First-principles data

compound  symmetry  case  method  remark  result
single gas-phase pair of neutral Co and Br atoms  -  lowest electronic state found, relative to the separated-atom limit  scalar-relativistic r²SCAN  not checked against measurements  interaction energy at a separation of 0.6 Å 844.1 eV; interaction energy at a separation of 0.7 Å 490.9 eV; interaction energy at a separation of 0.8 Å 289.3 eV
α-Al2O3  R-3c  Rh on Al's site, net spin 2 μB at charge -2 and 1 μB at charge -3  r²SCAN  one charge is never the lowest (negative U); one vibration describes it poorly; such barriers missed their lab check, and real ones can be far lower  classical e⁻ capture barrier (CCD curve crossing, q_initial = -2) 1.10 eV
SiClN(CH3)2* → SiN(CH3)2* + Cl* on the Si-terminated tetragonal MoSi2(112) surface  -  -  optB88-vdW//rev-vdW-DF2  the same calculation in rev-vdW-DF2 missed its lab check  forward barrier Ea,fwd, referenced to the adsorbed reactant 0.46 eV
a-InGaZnO (In:Ga:Zn = 10:1:1)  -  O atom (bonded to 3 In; 2.90 Å from the defect) at an O vacancy holding one H (charge -1; as H on metal; the missing O was bonded to 3 In; nearest metals Ga at 1.6 Å, In at 2.1 Å, In at 2.1 Å, In at 2.2 Å and In at 3.9 Å)  r²SCAN  such values missed their lab check; a learned potential made the glass; it may ionize in a larger cell; metals trap two of the electrons, and in HSE06 such forms are almost never as stable as charge +1  oxygen-17 quadrupolar coupling C_Q 4.34 MHz; quadrupolar asymmetry parameter ηQ 0.45
monoclinic P21/c phase of HfO2 with 25% of its cations replaced by Zr plane by plane in adjacent cation planes normal to a of the polar phase  -  Hf24Zr8O64 supercell, zero stress  r²SCAN+rVV10  -  mean Zr charge state from Bader partitioning, positive for electron loss 2.68 e; mean Hf charge state from Bader partitioning, positive for electron loss 2.72 e; mean O charge state from Bader partitioning, positive for electron loss -1.36 e
hexagonal SiC  P63mc  Al substituting for Si at the 90° Si-core basal Shockley partial, 4H polytype, Burgers vector 1/3⟨1-100⟩, line along ⟨11-20⟩, glide plane (0001), core structure: glide set, with the double-period reconstruction, one defect per 12.3 Å of line  HSE06 on r²SCAN geometries  the same calculation in r2SCAN missed its lab check in Si  binding energy to the dislocation (positive = attractive) at a Fermi level 0.6 eV above the VBM 1.80 eV; binding energy to the dislocation (positive = attractive) at a Fermi level 2.91 eV above the VBM 0.59 eV
Zn/Ta co-doped zinc-blende AlN (25% Zn and 12.5% Ta, as fractions of cation sites)  -  σ = 0, single SQS configuration, Al30Zn12Ta6N48  r²SCAN+rVV10  -  mean Al charge state from Bader partitioning, positive for electron loss 2.49 e; mean Ta charge state from Bader partitioning, positive for electron loss 2.46 e; mean Zn charge state from Bader partitioning, positive for electron loss 1.08 e; mean N charge state from Bader partitioning, positive for electron loss -2.14 e
gas-phase DI process e⁻ + Si(NH2)4 → 2e⁻ + Si(NH2)3⁺ + NH2  -  -  B2GP-PLYP-D3(BJ)//ωB97X-D3(BJ)  not checked against measurements  thermochemical reaction threshold ΔE(0 K) 10.10 eV
amorphous-phase Si3N4  -  reaction Si-N + H2S → Si-SH + H-N of one molecule with one Si-N bond, breaking one 1.78 Å bond, chosen for its low saddle-point energy, between an attacked Si with 4 N ligands and a leaving N linking 3 Si at 116° and 125° to the bond  r²SCAN on r²SCAN+rVV10 geometries  the same calculation in r2SCAN+rVV10 missed its lab check on reaction energies; a learned potential made the glass; other bonds change too; the molecule splits at another bond first; the attacked bond doesn't fully break  energy change on reaction, starting from the free gas and the gas-free glass (negative when favoured) 2.90 eV
gaseous WO2  -  -  ωB97M-V//PBE0-D3(BJ)  spin-contaminated  ground-state spin multiplicity 1
bare ruthenium(0001)  -  reaction Ru(tmm)(CO)3 → Ru(tmm)(CO)2* + CO* (Ru(tmm)(CO)3 = tricarbonyl(trimethylenemethane)ruthenium) at a full inhibitor layer of benzenethiol (bound by PhSH → C6H5* + S* + ½ H2; 1.9 per nm²), less one molecule per cell,, simulation cell cross-section 1.57 nm²  r²SCAN+rVV10  not checked against measurements; from a constrained structure, not a true saddle  transition-state energy referenced to the reactants at infinite separation -3.59 eV; reaction barrier from the adsorbed state 0.33 eV; transition-state destabilization by the inhibitor (positive if raised), inhibited minus uninhibited surface at their respective best sites 0.34 eV
W_1 on Ir(111)  -  -  RPBE  the same calculation in r2SCAN+rVV10 missed its lab check on metal adatoms  Ead, free-atom reference (negative for exothermic adsorption) -6.130 eV
bare molybdenum(110)  -  reaction Mo(CO)6 → Mo(CO)5* + CO* at a full inhibitor layer of methanesulfonic acid (bound by MeSO3H → CH3SO3* + ½ H2; 5.9 per nm²), less one molecule per cell,, 10 Pa gas pressure, 1.54 nm² cell  transition-state theory on optB88-vdW//r²SCAN+rVV10  not checked against measurements; a by-product's leaving isn't counted; an unconfirmed saddle; the product can fall back, so it assumes a further step that takes 1 s; the reference layer relaxed to a lower form; with estimated vibrations  base-10 logarithm of the per-site net rate in s⁻¹ at 150 °C, assuming no competing reactions -14.8; base-10 logarithm of the per-site net rate in s⁻¹ at 250 °C, assuming no competing reactions -14.9; base-10 logarithm of the per-site net rate in s⁻¹ at 350 °C, assuming no competing reactions -14.9
reduced-density amorphous InGaZnO4 (ρ = 5.24 g cm⁻³)  -  O atom (neighbours Zn at 1.92 Å (which has 3 O), In at 2.14 Å (5 O), Zn at 2.25 Å (4 O), In at 2.37 Å (3 O); 2.11 Å from the defect) at an O vacancy holding one H (charge -1; as H on metal; the missing O was bonded to 1 In, 1 Ga and 1 Zn; nearest metals Zn at 1.6 Å, Ga at 2.1 Å, In at 2.7 Å, In at 3.6 Å and In at 3.7 Å)  HSE06 on r²SCAN geometries  such values missed their lab check; a learned potential made the glass; metals trap two of the electrons, and in HSE06 such forms are almost never as stable as charge +1; includes a lasting rearrangement of the glass  oxygen-17 quadrupolar coupling C_Q -3.13 MHz; quadrupolar asymmetry parameter ηQ 0.89
hexagonal SrNi2Ge  P63/mmc  after r2SCAN structural relaxation  LAK + Boltzmann transport with a constant mean free path  the same calculation in r2SCAN missed its lab check; so anisotropic that a polycrystal's value can lie far from the mean  ordinary low-field Hall coefficient RH for B ∥ a at 295 K (negative for electrons) -0.996 ×10⁻¹⁰ m³/C; 295 K low-field ordinary Hall coefficient (B along c, electrons negative, holes positive) 0.621 ×10⁻¹⁰ m³/C; orientationally averaged weak-field ordinary Hall coefficient at 295 K -0.457 ×10⁻¹⁰ m³/C
OH-terminated amorphous SiO2 (4.1 OH nm⁻²)  -  band of the O-H stretch of hydrogen-bonded OH bonded to Si (the 2nd highest in wavenumber of 3 such; one mode per cell) at the reacting site before the step O-H* + O-Hf(C5H5)(NMe2)2* → (O)2Hf(C5H5)(NMe2)* + HNMe2 (earlier: HfCp(NMe2)3 binds at O-H and loses NMe2 as HNMe2), supercell cross-section 1.5 nm²  rev-vdW-DF2  not checked against measurements; one small patch, and a learned potential made the glass  IR intensity per cell with the field normal to the surface 4.8 km/mol
hfac* + CH3OH* → Hhfac* + CH3O* on Rh(111)  -  Hhfac: hexafluoroacetylacetone (enol), hfac: hexafluoroacetylacetonate  harmonic transition-state theory on r²SCAN+rVV10//rev-vdW-DF2  the same calculation in rev-vdW-DF2 missed its lab check on barriers; a lower minimum lies just before the saddle; no saddle was found on the path; the slab's lower magnetic state isn't used  log10 k_fwd (s⁻¹ per site, unit coverages) at 200 °C 11.5; log10 k_fwd (s⁻¹ per site, unit coverages) at 300 °C 11.6; log10 k_fwd (s⁻¹ per site, unit coverages) at 400 °C 11.7
F-adsorbed diamond(100) (θ = 23.7 F/nm², clean starting surface: 2×1, symmetric dimers)  -  reaction 1/2 F2(g) → F(surface), 1.01 nm^2 surface supercell  rev-vdW-DF2//r²SCAN+rVV10  r2SCAN+rVV10 missed its lab check on metals; a rebuilt layer, which a real surface needn't reach; r2SCAN+rVV10's magnetism here may be an artefact  mean energy change of the reaction on going from zero to this coverage -2.92 eV; average reaction energy from 19.8 per nm² to this coverage -2.79 eV
Co  P63/mmc  randomly placed interstitial O atoms, 6.2 per 100 lattice sites, begun with parallel moments  PBEsol  -  root mean square deviation (RMSD) of atomic positions from the lattice sites 0.12 angstrom; largest principal strain against the perfect crystal at equal volume (in any cell, uncertain by up to 2 points) 0.6 %; average number of Co neighbors per interstitial atom 6
gaseous Ta(NMe2)5  -  name: pentakis(dimethylamido)tantalum (PDMAT)  B2GP-PLYP-D3(BJ)//ωB97X-D3(BJ)  not checked against measurements  vertical ionisation energy (VIE) 7.03 eV; adiabatic ionisation energy 6.17 eV
short-circuited capacitor of tetragonal P4mm KNbO3(001) with TiC(001) electrodes  -  17 cation planes thick, ending in NbO2, rock-salt TiC strained to fit the film, abrupt single-domain model  r²SCAN+rVV10  not checked against measurements; the electrode is strained by up to 8.1%  out-of-plane strain at the film center relative to bulk with the same in-plane lattice parameters -0.5 %
clean NiO(100) slab  -  reaction Ni(HCOO)2* + 2 H* (on O) → Ni vacancy holding 2 H + Ni(HCOO)2(g) at a top Ni atom (originally bonded to 5 O), 1.38 nm^2 surface supercell  rev-vdW-DF2//r²SCAN+rVV10  not checked against measurements; another spin state is close in energy  energy to desorb the etch product 2.93 eV
Dy2O3  Ia-3  Ta on Dy's site, on the 24d site with 6 O neighbours at a mean 2.28 Å  HSE06  -  dNN(Ta–O) at q = +2 1.97 angstrom; distance of the Ta atom from the lattice site, charge +2 0.02 angstrom; dNN(Ta–O) at q = +1 2.00 angstrom; distance of the Ta atom from the lattice site, charge +1 0.04 angstrom; dNN(Ta–O) at q = 0 1.96 angstrom; distance of the Ta atom from the lattice site, charge 0 0.53 angstrom
B20 PtAl  P213  -  r²SCAN with spin–orbit coupling  not checked against measurements  λe-ph 0.173; λtr 0.187; logarithmic average phonon frequency ω_log 16.3 meV
YNi4Si  Cmmm  averaged over orientations, single crystal with fully diffuse surfaces, with the a axis shorter than b  PBEsol + a Boltzmann size-effect model  not checked against measurements; its bulk resistivity comes from a calculation that missed its lab check  electrical resistivity at T = 295 K for a square cross-section interconnect line with 5 nm width 37.5 uOhm cm; electrical resistivity at T = 295 K for a square cross-section interconnect line with 10 nm width 26.0 uOhm cm; electrical resistivity at T = 295 K for a square cross-section interconnect line with 20 nm width 20.2 uOhm cm; electrical resistivity at T = 295 K for a square cross-section interconnect line with 50 nm width 16.9 uOhm cm
CF2 adsorbed on fluorinated bixbyite In2O3(111), with 3.4 bridging F per nm²  -  coverage 0.56 per nm², intact  r²SCAN+rVV10  electrons probably enter the slab's conduction band, so it's sensitive to the cell and method; at best metastable, as a reacted form is lower in r2SCAN+rVV10; a bond of the surface opens  Q_Bader(adsorbate), net 1.01 e; vacuum-level change caused by the adsorbate -0.17 eV
first transition state in the aqueous cleavage of the Ge-O bond of Ge(OH)3-OSiH3 (a cluster model of SiGe's oxide) by acetic acid  -  3 further explicit waters, etchant at 1 mol/L, associative path; at this point: Ge-O forms and H transfer  B3LYP-D4/C-PCM  -  length of the Ge–O bond to the leaving group 1.778 angstrom; magnitude of the imaginary wavenumber 471 1/cm; Ge-O distance (forming bond) 2.697 angstrom; angle between the incoming and leaving groups at the reaction center 175 °
perovskite SrTiO3 with 1 Bi for Sr and 1 Na for Sr in 4 formula units  -  lowest arrangement found, stress-free, space group Pm, pseudocubic axes a ≤ b ≤ c, single domain at 0 K and fixed strain  LDA  the same calculation in r2SCAN+rVV10 missed its lab check; the cell is polar, so this may be a frozen ferroelectric's response; omits the quantum motion that keeps real SrTiO3 non-polar  Tr(ε_static)/3 91.7; εa(0) 95.1; b-axis static dielectric constant 125; static εr along c 55.0
Cu (fcc) sigma-3 (111)[1-10] symmetric tilt grain boundary containing N  -  on a Cu site at a distance of 1.1 Å from the grain boundary plane, 1 solute atom per 0.66 nm² of boundary  r²SCAN  this method missed its lab check; the solute relaxes over 1 Å off that site  solute binding energy relative to an interstitial site in bulk Cu, negative if bound 0.71 eV
H interstitial in amorphous In-Ga-Zn-O (In:Ga:Zn = 2:2:1)  -  N = 168 atoms, sample 4  DD-PBE0 + transition-state theory with r²SCAN prefactors  a learned potential made the glass; the activation energy is too high, to judge by measurements  lg(D / cm² s⁻¹) at 100 °C for q = +1 -18.4; lg(D / cm² s⁻¹) at 200 °C for q = +1 -15.0; lg(D / cm² s⁻¹) at 300 °C for q = +1 -12.8; lg(D / cm² s⁻¹) at 400 °C for q = +1 -11.3
wurtzite-structure GaN with 8.33% of its cation sites occupied by Gd  -  Ga44Gd4N48 SQS (one configuration), (0001) film strained biaxially by 0%, homogeneous +P to -P or reverse switching through the layered hexagonal structure  PBEsol  the same calculation in r2SCAN+rVV10 missed its lab check; real films switch at far lower fields  Ec,int from the path's maximum slope, forward direction 39.5 MV/cm; intrinsic Ec from the steepest slope of the path (backward) 39.5 MV/cm
otherwise H-terminated Si(001)-2×1  -  band of the antisymmetric deformation of SiH3 bonded to Ge (4 modes per cell) at the reacting site after the step Si2H6(g) → SiH3* + SiH3* (at the two atoms of one dimer (bare Ge and bare Ge)), supercell cross-section 2.4 nm²  r²SCAN+rVV10  the product may have lower forms  mean harmonic wavenumber weighted by IR intensity 938 1/cm; harmonic vibrational frequency upon H-to-D isotopic substitution 672 1/cm